When KAl2NbO6 in R3 is calculated with DFT (PBEsol), the G$_{H}$ is 76.85 GPa, the E$_{VRH}$ is 197.5 GPa, the elastic tensor component C$_{11}$ is 316.9 GPa, the elastic tensor component C$_{12}$ is 133.8 GPa and the elastic tensor component C$_{13}$ is 61.76 GPa.